Calculations on diethylzinc adsorbed on a-HfO₂ with a surface OH coverage of 6.7 per nm² (supercell area of 1.19 nm²) with ωB97M-V//r²SCAN+rVV10 (remark: not checked against measurements; one patch of a glass that a learned potential made) yield a ΔE_ads for the molecularly adsorbed state (negative = stable) of -1.09 eV.

Calculations on the reaction O-H* + Ru(PhEt)(Et-chd) → O-Ru(Et-chd)(PhEt·H)* (Ru(PhEt)(Et-chd) = (1-ethyl-1,4-cyclohexadiene)(ethylbenzene)ruthenium) on TiN(111), with a full layer of O in the places of the next N, and H on one O in three (0.93 nm² cell, gas at 10 Pa) with transition-state theory on r²SCAN+rVV10 (remark: this method missed its lab check on sticking probabilities; a higher saddle may lie on the way; a structure isn't fully relaxed; crowded by its periodic images; with estimated vibrations) yield a log10 of the prefactor of the reaction from the adsorbed state in s⁻¹ at 250 °C of 10.5 and a log10 of the surface reaction rate constant relative to the adsorbed state, k in s⁻¹, T = 250 °C of -3.1.

With transition-state theory on rev-vdW-DF2//r²SCAN+rVV10, we obtain for the reaction O-H* + Ru(cymene)(chd) → O-Ru(chd)(cymene·H)* (Ru(cymene)(chd) = (1,3-cyclohexadiene)(p-cymene)ruthenium) on a-Ta₂O₅ with a surface OH coverage of 4.7 per nm² (1.27 nm² periodic slab, gas held at 10 Pa) (remark: this method missed its lab check on sticking probabilities; a lower path may exist; one patch of a glass that a learned potential made; the product can fall back, so it assumes a further step that takes 1 s; the slab has a lower form; with estimated vibrations) a log₁₀ of the net reaction rate per surface site (s⁻¹) at 150 °C, side reactions ignored of -15.6, a log₁₀ of the net reaction rate per surface site (s⁻¹) at 250 °C, side reactions ignored of -15.8, a log₁₀ of the net reaction rate per surface site (s⁻¹) at 350 °C, side reactions ignored of -16.0 and a log₁₀ of the net reaction rate per surface site (s⁻¹) at 450 °C, side reactions ignored of -16.1.

With rev-vdW-DF2//r²SCAN+rVV10, we obtain for the reaction O-H* + MoO2(acac)2 → O-MoO2(acac)* + Hacac (MoO2(acac)2 = bis(acetylacetonato)dioxomolybdenum) at a full inhibitor layer of aniline (bound by aniline + OH* → C6H6N* + H2O; 4.5 per nm²) on a-Al₂O₃ with a surface OH coverage of 7.2 per nm² (supercell area of 1.11 nm²) (remark: not checked against measurements; a surface atom is drawn up, over an unknown barrier; from a constrained structure, not a true saddle; one patch of a glass that a learned potential made; the slab has a lower form) a transition-state energy referenced to the reactants at infinite separation of 4.74 eV.

With rev-vdW-DF2//r²SCAN+rVV10, we obtain for the reaction Ru(EtCp)2 → Ru(EtCp)* + EtCp* (Ru(EtCp)2 = bis(ethylcyclopentadienyl)ruthenium) on bare Cu(110) surface (supercell area of 1.08 nm²) (remark: r2SCAN+rVV10 missed its lab check on barriers; crowded by its periodic images; the saddle covers only part of the step) a ΔE‡ (from the adsorbed state) of 1.15 eV.

With transition-state theory on rev-vdW-DF2//r²SCAN+rVV10, we obtain for the reaction HfCl4 → HfCl3* + Cl* at a full inhibitor layer of butylphosphonic acid (bound by BuPO3H2 → PC4H10O3* + ½ H2; 4.8 per nm²), less one molecule per cell, on bare Pt(111) surface (1.67 nm² periodic slab, gas held at 10 Pa) (remark: not checked against measurements; an unconfirmed saddle; the reference layer relaxed to a lower form; with estimated vibrations) an Ea(from adsorbed state, 250 °C) in the Arrhenius rate law of 1.03 eV, a log10 of the surface reaction rate constant relative to the adsorbed state, k in s⁻¹, T = 250 °C of 3.2, a log10(k_rev/s⁻¹) at 250 °C of 5.2 and a log10(forward TOF / s⁻¹) at 250 °C, without the back reaction of 3.2.

Calculations on the reaction HfCl4 → HfCl3* + Cl* at a full inhibitor layer of 1,3-diisopropylimidazol-2-ylidene (bound by IiPr → C9H15N2* + ½ H2; 1.9 per nm²), less one molecule per cell, on bare Ru(0001) surface (supercell area of 1.57 nm²) with optB88-vdW//r²SCAN+rVV10 (remark: not checked against measurements) yield a transition-state energy referenced to the reactants at infinite separation of -2.74 eV, a ΔE‡ (from the adsorbed state) of 0.09 eV, a ΔETS = ETS(with inhibitor) − ETS(without inhibitor), best site on each surface of -0.49 eV and a reaction energy with the products still adsorbed, referenced to the separated reactants of -2.78 eV.

With HSE06-D3(BJ)//r²SCAN+rVV10, we obtain for the reaction N-H* + RuO4 → N-RuO3(OH)* on β-Si₃N₄(0001) (surface coverage per nm²: 6.0 Cl, 6.0 NH) (supercell area of 1.50 nm²) (remark: r2SCAN+rVV10 missed its lab check on barriers) a ΔE‡ (from the adsorbed state) of 3.29 eV and a transition-state energy referenced to the reactants at infinite separation of 2.96 eV.

With RPBE//r²SCAN+rVV10, we obtain for the reaction Ru(EtCp)(NC4H4) → Ru(EtCp)* + NC4H4* (Ru(EtCp)(NC4H4) = (ethylcyclopentadienyl)(pyrrolyl)ruthenium) on bare TaN(100) (cubic, distorted) (supercell area of 1.54 nm²) (remark: not checked against measurements; a structure isn't fully relaxed; its electronic state is in doubt; the ideal slab's distortion is peculiar to this cell) a reaction energy with the products still adsorbed, referenced to the separated reactants of -1.01 eV.

With r²SCAN+rVV10, we obtain for the reaction Hf(NMe2)4 → C8H23HfN4* + H* (by C-H scission; Hf(NMe2)4 = tetrakis(dimethylamido)hafnium) at a full inhibitor layer of tris(dimethylamino)(methyl)silane (bound by SiMe(NMe2)3 → SiC5H15N2* + C2H6N*; 1.3 per nm²) on bare W(110) (1.48 nm² cell) (remark: not checked against measurements; an unconfirmed saddle; the inhibitors move aside, over an unknown barrier) a transition-state energy referenced to the reactants at infinite separation of 0.87 eV, a ΔE‡ (from the adsorbed state) of 1.80 eV and a ΔETS = ETS(with inhibitor) − ETS(without inhibitor), best site on each surface of 4.49 eV.

With transition-state theory on rev-vdW-DF2//r²SCAN+rVV10, we obtain for the reaction MoF6 → MoF4* + F* + F* at a full inhibitor layer of pyridine (bound by pyridine → C5H4N* + ½ H2; 4.6 per nm²) on bare Mo(110) surface (1.54 nm² periodic slab, gas held at 10 Pa) (remark: not checked against measurements; each molecule is taken to wait as the bound ion; from a constrained structure, not a true saddle; the inhibitors move aside, over an unknown barrier; the top may be a constrained point on the way into the layer; with estimated vibrations) a log10(k_rev/s⁻¹) at 400 °C of 8.4.

With transition-state theory on HSE06-D3(BJ)//r²SCAN+rVV10, we obtain for the reaction [C2H3O2]* + MoCl5 → Cl* + [C2H3O2]MoCl4* at a full inhibitor layer of acetic acid (bound by AcOH + OH* → C2H3O2* + H2O; 5.7 per nm²) on wurtzite-structure (B4) CoO(0001) with 5.7 bridging OH per nm², standing in for the native oxide of cobalt (1.40 nm² periodic slab, gas held at 10 Pa) (remark: not checked against measurements; from a constrained structure, not a true saddle; its electronic state is in doubt; the adsorbed precursor is ionized, so this holds only at about one per cell; the top may be a constrained point on the way into the layer; with estimated vibrations) an Ea(from adsorbed state, 400 °C) in the Arrhenius rate law of 1.31 eV, a log10 of the surface reaction rate constant relative to the adsorbed state, k in s⁻¹, T = 400 °C of 2.3 and a log10(forward TOF / s⁻¹) at 400 °C, without the back reaction of -7.8.

Calculations on the reaction O-H* + Ru(acac)3 → O-Ru(acac)2* + Hacac (Ru(acac)3 = tris(acetylacetonato)ruthenium) at a full inhibitor layer of (dimethylamino)trimethylsilane (bound by SiMe3(NMe2) + H* → SiC3H9* + C2H7N; 2.8 per nm²), less one molecule per cell, on a-SiO₂ with a surface OH coverage of 4.1 per nm² (1.45 nm² periodic slab, gas held at 10 Pa) with transition-state theory on optB88-vdW//r²SCAN+rVV10 (remark: not checked against measurements; crowded by its periodic images; from a constrained structure, not a true saddle; one patch of a glass that a learned potential made; the slab has a lower form; the top may be a constrained point on the way into the layer; with estimated vibrations) yield a log₁₀ of the net reaction rate per surface site (s⁻¹) at 150 °C, side reactions ignored of -11.8, a log₁₀ of the net reaction rate per surface site (s⁻¹) at 250 °C, side reactions ignored of -10.4 and a log₁₀ of the net reaction rate per surface site (s⁻¹) at 350 °C, side reactions ignored of -9.4.

With transition-state theory on r²SCAN+rVV10, we obtain for the reaction Ru(EtCp)* + H2 → RuH* + EtCpH on amorphous WO3 with 4.1 OH per nm² (a model of tungsten's native oxide), carrying the product of O-H* + Ru(EtCp)(NC4H4) → O-Ru(EtCp)* + pyrrole (1.46 nm² periodic slab, gas held at 10 Pa) (remark: not checked against measurements; a lower path may exist; includes a rearrangement of the surface; one patch of a glass that a learned potential made; the reference surface relaxed to a lower form; with estimated vibrations) an Ea(from adsorbed state, 250 °C) in the Arrhenius rate law of 1.43 eV, a log10 of the prefactor of the reaction from the adsorbed state in s⁻¹ at 250 °C of 13.0, a log10 of the surface reaction rate constant relative to the adsorbed state, k in s⁻¹, T = 250 °C of -0.7 and a log10(forward TOF / s⁻¹) at 250 °C, without the back reaction of -7.2.

Calculations on the reaction Ge-H* + MoO2Cl2 → Ge-Cl* + MoHO2Cl on H-terminated Ge(100)-(2×1), one H per surface dimer atom (1.28 nm² periodic slab, gas held at 10 Pa) with transition-state theory on r²SCAN+rVV10 (remark: this method missed its lab check on sticking probabilities) yield an Ea(from adsorbed state, 250 °C) in the Arrhenius rate law of 0.87 eV, a log10 of the prefactor of the reaction from the adsorbed state in s⁻¹ at 250 °C of 12.2, a log10 of the surface reaction rate constant relative to the adsorbed state, k in s⁻¹, T = 250 °C of 3.8, a log10(k_rev/s⁻¹) at 250 °C of 10.1 and a log10 of the reaction probability per surface collision at 250 °C of -9.1.

With RPBE//r²SCAN+rVV10, we obtain for H2 adsorbed on disordered RuO2 layer on Ru(0001), with 3.8 OH per nm² (a model of ruthenium's native oxide), carrying the product of O-H* + MoF6 → O-MoF5* + HF (supercell area of 1.57 nm²) (remark: not checked against measurements; its electronic state is in doubt; one patch of a glass that a learned potential made; the precursor's own reaction is doubtful) a ΔE_ads for the molecularly adsorbed state (negative = stable) of 0.16 eV.

With transition-state theory on rev-vdW-DF2//r²SCAN+rVV10, we obtain for the reaction Ru(dmpd)* + H2 → RuH(dmpd)* + H* (with that H on an atom that held the fragment) on amorphous MoO3 with 4.1 OH per nm² (a model of molybdenum's native oxide), carrying the product of O-H* + Ru(dmpd)2 → O-Ru(dmpd)* + Hdmpd (1.46 nm² periodic slab, gas held at 10 Pa) (remark: not checked against measurements; from a constrained structure, not a true saddle; its electronic state is in doubt; one patch of a glass that a learned potential made; the precursor's own reaction is doubtful; the product can fall back, so it assumes a further step that takes 1 s; with estimated vibrations) a log₁₀ of the net reaction rate per surface site (s⁻¹) at 150 °C, side reactions ignored of -8.9, a log₁₀ of the net reaction rate per surface site (s⁻¹) at 250 °C, side reactions ignored of -8.9, a log₁₀ of the net reaction rate per surface site (s⁻¹) at 350 °C, side reactions ignored of -9.2 and a log₁₀ of the net reaction rate per surface site (s⁻¹) at 450 °C, side reactions ignored of -9.4.

With r²SCAN+rVV10, we obtain for H2 adsorbed on amorphous TiO₂ with adsorbed O-MoO₂(acac)* (OH density 4.1 per nm²) from the reaction of MoO₂(acac)2 with O-H* that releases acetylacetone (supercell area of 1.46 nm²) (remark: not checked against measurements; one patch of a glass that a learned potential made; the precursor's own reaction is doubtful) a ΔE_ads for the molecularly adsorbed state (negative = stable) of -0.13 eV.